Calculated properties

When germanium substituting for gallium paired with a nitrogen self-interstitial (Ge(Ga)–Nᵢ) in GaN (net spin moment: 1 μB for charge +1, 0 μB for charge 0) is calculated with DD-r2SCAN (remark: such values missed their lab check), the emission width at 0 K (electron capture at charge +1) is 0.41 eV and the emission width at 0 K (hole capture at charge 0) is 0.47 eV.